WSe2 multilayer consisting of 3 layers in AbA-CaC-AcA registry, stacking listed bottom to top, anions in uppercase; rev-vdW-DF2 (remark: not checked against measurements); mean electrostatic potential at layer 2's atoms minus layer 1's (from the bottom) 61.3 mV; mean electrostatic potential at layer 3's atoms minus layer 2's (from the bottom) -9.1 mV
Pt-Al compound PtAl2 [Fm-3m], fluorite lattice, pulled along [100], free to deform laterally and in shear; RPBE (remark: past the first instability in r2SCAN); true tensile stress (at 40% tensile strain) 29.2 GPa; true tensile stress (at 42.5% tensile strain) 30.4 GPa; true tensile stress (at 45% tensile strain) 31.3 GPa; true tensile stress (at 47.5% tensile strain) 31.9 GPa; true tensile stress (at 50% tensile strain) 32.3 GPa; true tensile stress (at 52.5% tensile strain) 32.5 GPa
the second intermediate in the aqueous oxidation of the Si-Sb bond of SiH2(OH)-SbH2 (a cluster model of antimony-doped silicon) by H2O2, 3 further explicit waters, etchant at 1 mol/L, multistep oxidation; at this point: with the bond broken and a new group on the center; ωB97M-V/SMD//B3LYP-D4; intrinsic atomic orbital charge on the central Si 1.37 e; intrinsic atomic orbital charge on the leaving Sb -0.48 e
reaction Ru(cymene)(tmm)(g) + 28/3 HCHO(g) → Ru(s) + 7 C2H2(g) + 28/3 CO(g) + 37/3 H2(g), cymene: p-cymene, tmm: trimethylenemethane; CCSD(T) with measured sublimation enthalpies; reaction enthalpy at 298 K 14.92 eV
otherwise H-terminated Si(001)-2×1, band of the bend of GeH bonded to three Si (2 modes per cell) at the reacting site before the step I* + H* → HI(g) (at facing atoms of two dimer rows (Si-I and Ge-H)), lateral cell size 2.4 nm²; DFT-PBEsol (remark: not checked against measurements); infrared intensity (per cell, field normal to the surface) 0.1 km/mol
In-Ga-Zn oxide (amorphous, 1:4:1 metal atomic ratio), O atom (bonded to 1 In, 1 Ga and 1 Zn; to 1 In, 2 Ga and 1 Zn without the defect; 2.93 Å from the defect) at interstitial H (charge -1; as H on metal; nearest metals Zn at 1.6 Å, Ga at 1.8 Å, Ga at 2.7 Å, Ga at 3.4 Å and Ga at 3.4 Å); DFT-r2SCAN (remark: not checked against measurements; a learned potential made the glass; usually not the lowest form at this charge; without the cell's charged background, about 0.2 eV higher per unit of positive charge; with the core hole its sign may differ); initial-state O 1s binding-energy shift (relative to its element's mean in the defect-free film) 0.14 eV; initial-state O 1s binding-energy shift (relative to the same atom without the defect) -0.20 eV
β-Si3N4 (0001) with surface densities of 6.0 nm⁻² for NH2 and 6.0 nm⁻² for NH, surface N atom (bonded to H and Si, and to Ru of the adsorbate; accepting an H bond from N; level with the adsorbate-free surface's top heavy atom) beside the adsorbed product of the step N-H* + Ru(EtCp)2 → N-Ru(EtCp)* + EtCpH, at a coverage of 0.67/nm²; r2SCAN on r2SCAN+rVV10 geometries (remark: the product may have lower forms); Bader charge of N (ground state) -1.60 e; Bader charge of N (with the core hole, counting its charge) -1.39 e
NH3 adsorbed on Mo(110) precovered with 1.7 (Cp) per nm², 1.75 nm² cell; RPBE//rev-vdW-DF2 (remark: the same calculation in rev-vdW-DF2 missed its lab check on clean surfaces); adsorption energy (negative if bound) -0.36 eV
cyclo[CH2CH2CHCHCH2CHCHCH] on the Al termination of θ-CuAl2(001); rev-vdW-DF2; shortest bond from adsorbate C to surface Al 2.05 Å; longest C-C bond length within the adsorbate 1.54 Å
gas-phase dissociative ionization e⁻ + Ge(OH)(Me-amd) → Ge(Me-amd)⁺ + OH + 2 e⁻, Me-amd: N,N'-dimethylacetamidinato; B2GP-PLYP-D3(BJ)//ωB97X-D3(BJ) (remark: not checked against measurements); thermochemical threshold energy at 0 K 9.79 eV
NbN (niobium nitride) [P-6m2], ruthenium-on-nitrogen substitution; DFT-r2SCAN (remark: not checked against measurements; may not be converged with the cell's size); solution energy (against bulk Ru and N2) 10.08 eV
gas-phase oxidative addition RhCp + CH4 → RhH(CH3)Cp; PBE0-D3(BJ) on a saddle from the learned potential OrbMol-v2 (remark: not checked against measurements; DFT didn't confirm this saddle); transition-state electronic energy relative to the separated reactants (triplet path, step 1 of 2) 245.9 kJ/mol
amorphous Al2O3 with 7.2 OH per nm², O atom (bonded to C and Hf; accepting an H bond from O; one of 2 alike) of intact adsorbed Hf(OMe)4, coverage 0.90 per nm²; PBEsol ΔSCF on r2SCAN+rVV10 geometries (remark: not checked against measurements; one small patch, and a learned potential made the glass; the surface is metastable, as it has a lower form; partly dissociated, with a bond stretched by over 18%; a bond of the surface opens); core-level O 1s binding-energy shift (relative to O bonded to C and Hf in gaseous Hf(OMe)4) -1.09 eV
dissociation of adsorbed CHNH2 into adsorbed NH2 and CH on the Si-terminated C54 TiSi2(111) surface; rev-vdW-DF2 (remark: not checked against measurements); reaction energy (each species adsorbed separately) -0.87 eV
monoclinic HfO2 [P21/c], N on O's site next to Si on Hf's site, charge 0, spin 1/2, on the O site with 4 Hf at a mean 2.20 Å, about C1 symmetry, nucleus: Hf with 6 O at 2.01 to 2.30 Å and 1 N at 2.38 Å, 2.38 Å from the atom with the most spin; PBEsol on HSE06 geometries (remark: this charge is never the stable one); net spin on the atom (in its Voronoi cell) 0.003 electrons
gaseous BCl(OtBu), name: (tert-butoxo)chloroboron; PBE0-D3(BJ)//ωB97X-D3(BJ) (remark: not checked against measurements); vertical ionization energy 7.95 eV; adiabatic ionization energy 6.17 eV; vertical electron affinity 0.17 eV; adiabatic electron affinity (the anion is in loosely held pieces) 0.98 eV; anion vertical detachment energy (the anion is in loosely held pieces) 4.20 eV